Crystal	Symmetry	Case	Functional	Remark	Result
hydroxylated monoclinic HfO2(-111), with 2.3 terminal OH and 2.3 bridging OH per nm²	-	band of the Mo-Cl stretch of Cl bonded to Mo (mixed with the Hf-O stretch of O bonded to Hf and Mo; one mode per cell) at the reacting site before the step O-MoO2Cl* + H2O → O-MoO2(OH)* + HCl (earlier: MoO2Cl2 binds at O-H and loses Cl as HCl), 1.3 nm² cell	PBEsol	-	mean length of the bonds involved in the stretch 2.262 Å
the reaction Al(Me-amd)(CH3)2* → Al(Me-amd)(CH3)* + CH3* on Al/Cu-terminated θ-CuAl2(101)	-	Me-amd: N,N'-dimethylacetamidinate	r²SCAN+rVV10//rev-vdW-DF2	this method puts whole depositions too far uphill	reaction energy relative to isolated adsorbed species, without coadsorbate interactions -0.36 eV
amorphous SiO2 with 4.1 F per nm²	-	ligand transfer F* + B(CH3)3 → CH3* + BF(CH3)2, which hands CH3 to a top Si atom (originally bonded to 3 O and 1 F), 1.45 nm² cell	transition-state theory on rev-vdW-DF2//r²SCAN+rVV10	r2SCAN+rVV10 missed its lab check on barriers; one patch of a glass that a learned potential made; the surface is metastable, as it has a lower form	lg(r/s⁻¹) per free surface site at 150 °C, starting from the gas at a pressure of 1 Torr -19.4; lg(r/s⁻¹) per free surface site at 250 °C, starting from the gas at a pressure of 1 Torr -15.7; lg(r/s⁻¹) per free surface site at 350 °C, starting from the gas at a pressure of 1 Torr -13.2; log10 of the rate constant (s⁻¹) from the adsorbed state at 150 °C -11.5; log10 of the rate constant (s⁻¹) from the adsorbed state at 250 °C -7.1; log10 of the rate constant (s⁻¹) from the adsorbed state at 350 °C -4.1
gas-phase dissociative ionization e⁻ + Ta(NMe2)2 → Ta(NMe2) + NMe2⁺ (rearranged) + 2 e⁻	-	-	CCSD(T)//ωB97X-D3(BJ)	not checked against measurements	Eth (thermochemical, 0 K) 9.75 eV
amorphous In-Zn mixed oxide with a molar In-to-Zn ratio of 1:1	-	O atom (bonded to 4 In; 2.89 Å from the defect) at an O vacancy (charge 0; the missing O was bonded to 4 In; nearest metals In at 1.4 Å, In at 2.0 Å, In at 2.4 Å, In at 2.5 Å and Zn at 3.3 Å)	r2SCAN	such values missed their lab check; a learned potential made the glass	nuclear quadrupole coupling constant C_Q of ¹⁷O 3.04 MHz; EFG asymmetry parameter η 0.80
alpha-Al2O3	R-3c	Ru on Al's site, charge 0, spin 1/2, about C3 symmetry	DD-PBE0 on HSE06 geometries	-	summed spin population Σρ(Al) 0.01 electrons; summed spin population Σρ(O) 0.15 electrons; summed spin population Σρ(Ru) 0.84 electrons
bare CoSi2(111), ending in a Si-Co-Si trilayer	-	Cl atom (bonded to W, and to Co and Si of the surface) of intact adsorbed WOCl4, coverage 0.91 per nm²	r²SCAN ΔSCF on r²SCAN+rVV10 geometries	not checked against measurements; partly dissociated, with a bond stretched by over 18%; at best metastable, as a reacted form is lower	ΔBE(Cl 2p3/2) vs. Cl bonded to W in WOCl4(g) (adsorbate-free surface work function Φ added) -2.23 eV; Cl 2p3/2 BE shift, initial-state part (adsorbate-free surface WF added, reference: Cl bonded to W in gas-phase WOCl4) 0.43 eV; Cl 2p3/2 BE shift due to final-state effects, referenced to Cl bound to W in WOCl4 vapor (WF of the adsorbate-free surface added to the BE) -2.66 eV
amorphous In-Zn mixed oxide with a molar In-to-Zn ratio of 5:1	-	Zn atom (bonded to 4 O; 2.97 Å from the defect) at an O vacancy holding two H (charge +2; as one H on metal and a hydroxyl; the missing O was bonded to 3 In; nearest metals In at 2.0 Å, In at 2.3 Å, In at 2.7 Å, Zn at 2.8 Å and In at 3.5 Å)	r2SCAN	such values missed their lab check; a learned potential made the glass	C_Q (e²qQ/h) of ⁶⁷Zn -24.9 MHz; EFG asymmetry parameter η 0.66
CH2 adsorbed on Ru(0001) with an F precoverage of 11.8 nm⁻²	-	in-plane cell area 1.02 nm²	optB88-vdW//rev-vdW-DF2	the same calculation in rev-vdW-DF2 missed its lab check on clean surfaces	formation energy ΔEf with respect to gaseous CH4 and H2 1.39 eV; adsorption energy difference from the bare surface (positive if weaker) 0.88 eV
clean GaAs(001)-c(4×4)α surface	-	reaction Si2H6(g) → SiH3* + SiH3* (dissociative adsorption; SiH3 goes to the Ga atom and SiH3 to the As atom) at the two atoms of one dimer (bare Ga and bare As), central member of a block of dimers, supercell area 1.28 nm²	r²SCAN+rVV10	-	product-state bond length of the newly formed Si–Ga bond 2.38 Å; product-state bond length of the newly formed Si–As bond 2.36 Å
TiN(100) with O on N sites, 2.8 per nm², starting from the bare surface	-	recoil ejection of Ti from the surface, kick along the outward normal to Ti, 3 Ti-N and 2 Ti-O bonds to the surface, 0.22 Å below the highest atom, 0.71 nm² cell at 0 K, one trajectory at 8.224 eV recoil	r²SCAN molecular dynamics	-	elevation of Ti relative to its starting height at an elapsed time of 9.3 fs 0.52 Å; elevation of Ti relative to its starting height at an elapsed time of 19.67 fs 1.06 Å; elevation of Ti relative to its starting height at an elapsed time of 29.48 fs 1.50 Å; elevation of Ti relative to its starting height at an elapsed time of 43.69 fs 2.03 Å; elevation of Ti relative to its starting height at an elapsed time of 60.44 fs 2.52 Å; elevation of Ti relative to its starting height at an elapsed time of 82.9 fs 3.04 Å
ZrSiO4	I41/amd	F on O's site next to a vacancy of O, charge -1	r2SCAN	such values missed their lab check	initial-state chemical shift of the silicon 2p binding energy for one atom 1.4 Å from the centre of the defect, referenced to the perfect lattice -1.18 eV; initial-state O 1s core-level binding energy shift relative to the pristine crystal, averaged over 2 atoms at 2.5 Å from the defect center (lower value of 2 inequivalent site types at that distance) -0.40 eV; average initial-state O 1s core-level shift (CLS, binding-energy scale) from pristine bulk for 2 atoms in the shell 2.5 Å from the defect center, higher in value of the shell's 2 environments -0.17 eV; initial-state O 1s core-level shift (CLS) in binding energy vs. pristine bulk, mean over 2 atoms 3.1 Å from the defect centre -0.26 eV; initial-state O 1s core-level shift (CLS) in binding energy vs. pristine bulk, mean over 2 atoms 3.8 Å from the defect centre -0.19 eV; initial-state O 1s core-level shift (CLS) in binding energy vs. pristine bulk, mean over 3 atoms 4.0 Å from the defect centre -0.19 eV